DFT results

| Formula | Space group | Case | Theory | Calculated smallest direct gap [eV] |
|---|---|---|---|---|
| orthorhombic Cs2PbO3 | Cmcm | - | PBE | 1.639 |
| Al3P2N | - | two-dimensional (2D) nanosheet | PBE | 1.899 |
| trigonal In2Ga4P3As3 | P3m1 | - | LAK | 0.381 |
| trigonal In2AlP3 | P3m1 | uniaxial strain ∥ [0001]: -1.6% | GLLB-SC | 2.226 |